According to r2SCAN molecular dynamics, the recoil ejection of GaF from the surface of rearranged form of fluorinated β-Ga2O3(010), with terminal F and bridging F (kick along the outward normal to the group GaF as a whole with ligands that it shared with its neighbours, which has 2 Ga-O, 3 Ga-F and 1 F-Ga bonds to the surface and whose Ga lies 1.57 Å below the highest atom, 1.37 nm² cell at 0 K, one trajectory after a recoil of 14.49 eV) has a rise in potential energy 112.87 fs into the simulation of 8.67 eV, a rise in potential energy 143.93 fs into the simulation of 8.68 eV, a rise in potential energy 164.51 fs into the simulation of 9.11 eV, a rise in potential energy 185.03 fs into the simulation of 8.37 eV and a rise in potential energy 211.72 fs into the simulation of 9.81 eV. According to transition-state theory on r2SCAN+rVV10, the reaction Si-Si + HCl → Si-Cl + H-Si of one molecule with one Si-Si bond in non-crystalline SiOₓ of composition x = 1.75 (Si40O70 cell) (at one 2.34 Å bond picked as typical, with the attacked Si bonded to 3 O and 1 Si, and the leaving Si to 3 O and 1 Si at angles of 102°, 115° and 120° to the bond) (remark: not checked against measurements; the glass is a bond-switching model; other bonds change too; the highest of 2 saddles; no tunnelling or back reaction) has a lg A at 900 °C (prefactor A in s⁻¹, incl. ZPVE contribution) of 11.7. According to ωB97M-V/SMD//B3LYP-D4, the first transition state in the aqueous cleavage of the Si-Si bond of SiH(OH)-Si on an edge of a ten-atom cage cut from silicon and capped with H, as on a (100) face (a cluster model of silicon) by F⁻ with NH4⁺ (3 further explicit waters, etchant at 1 mol/L, its parts already together, associative path; at this point: Si-F forms) has a Wiberg bond order (WBO) of the silicon–silicon bond to the leaving group of 0.95, a net atomic charge of the silicon centre from intrinsic atomic orbitals of 0.76 e, a leaving-silicon IAO charge of 0.02 e and a Wiberg bond order (WBO) of the forming silicon–fluorine bond of 0.14. According to HSE06 on r2SCAN+rVV10 geometries, a freestanding (110)-oriented tetragonal ZrO2 (P42/nmc) thin film with a thickness of 6 cation layers (indexed on a 3.6 × 3.6 × 5.2 Å cell, with 1 NH3 taken up on each face per 26 Å² cell) (remark: not checked against measurements; the bare film is only metastable; it may have no barrier to the lower form; sensitive to the arrangement of H; only metastable) has an ionisation potential shift relative to the clean slab (measured from the bulk valence band maximum, averaged over the two faces) of -1.43 eV. At the B3LYP-D4/C-PCM with 12 explicit outer waters level, [TaO(C2H4NO2)(OH)3]− in water (octahedral, singlet, ligand bound by 1 O on N and 1 carbonyl O, protonated at amide N; ligand, in any protonation state: acetohydroxamate) shows a mean bond length from Ta to the ligand's O on N of 2.129 Å, an average Ta–O_carbonyl distance of 2.316 Å, a ⟨r(Ta–O_oxo)⟩ of 1.794 Å, a Ta–O(H) bond length (avg.) of 2.000 Å, a no. of H-bonds donated to outer H₂O of 4 and a number of H-bonds accepted by the solute from the outer waters of 6. At the PBEsol ΔSCF on r2SCAN+rVV10 geometries level, a Cl atom (in ClH2Si; bonded to Si) of reacted SiH2Cl2 (split into ClH2Si (on Si) and Cl (on Si)) on clean silicon (111) surface with its 2×2 adatom–rest-atom reconstruction (coverage 0.65 per nm²) (remark: its lab check passed, but had no case like this; the real surface's full reconstruction is left out; other products may be lower) shows a Cl 2p3/2 binding energy (referenced to the vacuum level of the adsorbate-free surface, calibrated to one measured line) of 204.40 eV. According to LAK on r2SCAN geometries, a Ga atom (bonded to 4 O; 3.04 Å from the defect) at an O vacancy (charge +2; the missing O was bonded to 1 In, 2 Ga and 1 Zn; nearest metals In at 2.3 Å, Ga at 2.3 Å, Ga at 2.4 Å, Zn at 2.9 Å and Ga at 3.0 Å) in a-InGaZnO (In:Ga:Zn = 3:2:1) (remark: such values missed their lab check; a learned potential made the glass) has a C_Q (e²qQ/h) of ⁷¹Ga of 8.9 MHz. At the TASK on r2SCAN+rVV10 geometries level, (0001)-oriented wurtzite Al0.67Sc0.33N between short-circuited titanium-terminated TiN(111) electrodes (8 cation planes thick, ordered alloy with zigzag chains of the rarer cation, rock-salt TiN strained to fit the film, abrupt single-domain model, with Al in place of all the outermost cations at its top interface, polarized toward the top interface) (remark: not checked against measurements; the electrode is strained by up to 5.6%) shows an electric field across the film thickness (negative when opposing the polarisation) of 7.1 MV/cm. According to HSE06-D3(BJ)//r2SCAN+rVV10, the etch step F2(g) → F (on a further Ge) + F (on the site's own Ge), with none of the surface's bonds parted, though Ge-Ge is stretched to 3.0 Å (the first reaction of F2 near the Ge-Ge back bond of (*Ge)2GeF2; once the site has reacted with 1 HF) on Ge(100)-2×1 with the dangling bond of every dimer atom saturated by one H (1.28 nm² cell) (remark: its electronic state is in doubt; its k-points omit Γ, so the gap may be too wide) has a calculated electronic gap of the thin slab model with surface-bound products, counting surface states of 0.29 eV. According to DD-r2SCAN, C on O's site next to N on O's site in α-quartz SiO2 (P3221) (in its lowest form at each charge) (remark: the supercell may bias an open shell's anisotropy; depends on the cell's size; not checked against measurements) has a P_min (q = 0), lowest principal value of the elastic dipole tensor P_ij (P > 0 for expansion) of -11.7 eV, an intermediate eigenvalue of the elastic dipole tensor in charge state 0 (positive for lattice expansion) of -2.9 eV and a largest eigenvalue of the defect force-dipole tensor at charge 0 (positive when the defect expands the lattice) of 4.0 eV. At the r2SCAN with HSE06 band edges level, Pt on Zr's site in HfZrO4 (P-1) (an ordered alloy) (remark: spin-orbit coupling matters here, and is left out; less sure for a partly filled d or f shell; the host's gap may be too narrow) shows a (0/+) donor level above the valence band of 0.99 eV, a (0/+) donor level below the conduction band of 4.39 eV, a (2−/0) transition level above the valence band of 2.94 eV and a (2−/0) transition level below the conduction band of 2.44 eV. According to HSE06, an As_Ge-Si_Ge pair in argutite (germanium dioxide) (charge 0, spin 1/2, about C2v symmetry, nucleus: O with 3 Ge at 1.88 to 1.90 Å, 4.34 Å from the atom with the most spin, mean of 2 alike) (remark: this charge is never the stable one) has a principal component of A(¹⁷O) with the smallest absolute value of -17.9 MHz, an intermediate-magnitude principal value of the ¹⁷O hyperfine tensor of -18.0 MHz, a ¹⁷O A-tensor eigenvalue of largest magnitude of -21.9 MHz and a core spin-polarisation contribution to A_iso(¹⁷O) of 0.59 MHz.